At the DFT (r2SCAN) level, Zr2Pd3Cu2 (C2/m) shows an elastic constant (C11) of 258 GPa, an elastic constant (C12) of 123 GPa, an elastic constant (C13) of 109 GPa, an elastic constant (C22) of 206 GPa, an elastic constant (C23) of 156 GPa and an elastic constant (C33) of 191 GPa. According to DFT (r2SCAN), the Sc-Co compound Sc4Co (I4_1/amd) has an elastic constant (C11) of 107 GPa, an elastic constant (C12) of 45.8 GPa, an elastic constant (C13) of 41.7 GPa, an elastic constant (C33) of 104 GPa, an elastic constant (C44) of 24.3 GPa and an elastic constant (C66) of 22.6 GPa. At the DFT (r2SCAN) level, the yttrium gold silicide YAu3Si2 (C2/m) (remark: elastically unstable) shows an elastic constant (C46) of 7.9 GPa. At the DFT (r2SCAN) level, the Co-Cu-Ga compound Co6CuGa5 (Immm) shows an elastic constant (C11) of 306 GPa, an elastic constant (C12) of 128 GPa, an elastic constant (C13) of 57.5 GPa, an elastic constant (C22) of 206 GPa, an elastic constant (C23) of 126 GPa and an elastic constant (C33) of 297 GPa. At the DFT (r2SCAN) level, the lanthanum cobalt platinum carbide La2CoPtC (P4/mmm) shows an elastic constant (C11) of 177 GPa, an elastic constant (C12) of 72.5 GPa, an elastic constant (C13) of 36.2 GPa, an elastic constant (C33) of 270 GPa, an elastic constant (C44) of 17.2 GPa and an elastic constant (C66) of 38.5 GPa. According to DFT (r2SCAN), the calcium zinc oxide CaZnO2 (Pna2_1) has an elastic constant (C44) of 45.3 GPa, an elastic constant (C55) of 37.5 GPa and an elastic constant (C66) of 25.9 GPa. According to DFT (r2SCAN), CaScNi2Al4 (Amm2) has an elastic constant (C11) of 157 GPa, an elastic constant (C12) of 76.8 GPa, an elastic constant (C13) of 49.5 GPa, an elastic constant (C22) of 175 GPa, an elastic constant (C23) of 54.7 GPa and an elastic constant (C33) of 116 GPa. According to r2SCAN+rVV10, Ba3Sb2Se7 (C2/c) has an elastic constant (C44) of 13.8 GPa, an elastic constant (C55) of 16.9 GPa, an elastic constant (C66) of 11.1 GPa, an elastic constant (C15) of 2.8 GPa, an elastic constant (C25) of 0.1 GPa and an elastic constant (C35) of 0.8 GPa. According to DFT (r2SCAN), GeSi15 (P1) has an elastic constant (C11) of 194 GPa, an elastic constant (C12) of 32.1 GPa, an elastic constant (C13) of 60.4 GPa, an elastic constant (C22) of 194 GPa, an elastic constant (C23) of 60.4 GPa and an elastic constant (C33) of 165 GPa. According to r2SCAN+U, the calcium manganese oxide Ca2MnO4 (Cmce) has an elastic constant (C11) of 269 GPa, an elastic constant (C12) of 110 GPa, an elastic constant (C13) of 113 GPa, an elastic constant (C22) of 259 GPa, an elastic constant (C23) of 89.3 GPa and an elastic constant (C33) of 248 GPa. At the DFT (r2SCAN) level, the barium manganese silver phosphide BaMnAgP (P4/nmm) shows an elastic constant (C11) of 92.5 GPa, an elastic constant (C12) of 26.1 GPa, an elastic constant (C13) of 25.5 GPa, an elastic constant (C33) of 71.2 GPa, an elastic constant (C44) of 14.9 GPa and an elastic constant (C66) of 37.0 GPa. According to r2SCAN+rVV10, the cobalt tantalum sulfide CoTa2S6 (C2/m) has an elastic constant (C44) of 26.1 GPa, an elastic constant (C55) of 16.3 GPa, an elastic constant (C66) of 9.9 GPa, an elastic constant (C15) of 5.0 GPa, an elastic constant (C25) of 1.6 GPa and an elastic constant (C35) of 17.4 GPa.